Crystal  Case  Theory  Remark  Result
a single Ti adatom at a B step (with a triangular microfacet) of Ag(111)  -  RPBE  the same calculation in r2SCAN+rVV10 missed its lab check on barriers; the adatom is metastable, as it's lower once it enters or rearranges the surface  hopping barrier on the upper terrace 0.025 eV; hopping barrier along the step's foot 0.233 eV; barrier for descending the step by a hop, from its upper edge 0.558 eV; Ehrlich-Schwoebel barrier by a hop (descent saddle less terrace saddle) 0.535 eV; barrier for descending the step by exchange, from its upper edge 0.003 eV; Ehrlich-Schwoebel barrier by exchange (descent saddle less terrace saddle) -0.020 eV
reactant-complex minimum on the gas-phase potential energy surface for the protolysis RuCl4 + (CH3)3CNH2 → Ru((CH3)3CNH)Cl3 + HCl  singlet  r²SCAN-D4//ωB97X-D3(BJ)  not checked against measurements; a ground state's spin is unsure; spin-contaminated  enthalpy at 298 K relative to the separated reactants -110.9 kJ/mol